First-principles data

r2SCAN run on La6As2SbBi2P (space group C2/m) finished: average distance from Bi to its 6 nearest neighbors = 3.274 Å, average distance from P to its 6 nearest neighbors = 3.111 Å
OFR2 run on CaPtGe (space group P21/c) finished: near-Fermi-level density of states (DOS, window half-width ≈ 0.4 eV) = 0.275 states/eV per atom
SevenNet-0 (machine-learned potential) run on AgCo2Ru (space group #156) finished: E_f = 0.25 eV atom⁻¹
LDA run on CaRh2Y(110) slab (space group #123), 7.1 Å slab (remark: doubtful: it includes the strain energy of another functional's geometry) finished: γ_surf = 1.61 J/m2